Calculated properties

Compound	Case	Method	Remark	Reaction energy (electronic) [eV]	Gibbs free energy of reaction at 200 °C and 1 bar partial pressure of each gas [eV]	Gibbs free energy of reaction at 300 °C and 1 bar partial pressure of each gas [eV]	Gibbs free energy of reaction at 400 °C and 1 bar partial pressure of each gas [eV]
reaction 5 Mo((CH3)3CN)2(N(CH3)2)2(g) + Si3H8(g) → Mo5Si3(s) + 10 CH3C(CH2)CH3(g) + 20 HCN(g) + 29 H2(g)	-	r²SCAN+rVV10//rev-vdW-DF2	this method missed its lab check, putting depositions too far uphill	44.71	1.66	-5.74	-13.20
the reaction Ir(C2H4)2Cp(g) + 5/6 chd(g) → Ir(s) + 25/18 C6H6(g) + 17/6 C2H4(g)	chd: 1,3-cyclohexadiene	optB88-vdW//rev-vdW-DF2	this method missed its lab check, putting depositions too far uphill	-0.89	-2.76	-3.12	-3.47